DFT results

Mo(110)-(2×1)-O, 0.5 ML O in threefold hollow sites, recoil ejection of Mo from the surface, θ = 0° kick along the outward normal to Mo, 11.75 eV, anchored by 10 Mo-Mo and 2 Mo-O bonds, 1.12 Å below the highest atom, 1.12 nm² cell, 0 K, single trajectory | r2SCAN molecular dynamics | force pulling the Mo back (at 10.6 fs) 4.86 eV/Å | force pulling the Mo back (at 23.12 fs) 2.45 eV/Å | force pulling the Mo back (at 36.78 fs) 2.29 eV/Å | force pulling the Mo back (at 49.12 fs) 2.83 eV/Å | force pulling the Mo back (at 65.78 fs) 2.65 eV/Å | force pulling the Mo back (at 83.78 fs) 2.49 eV/Å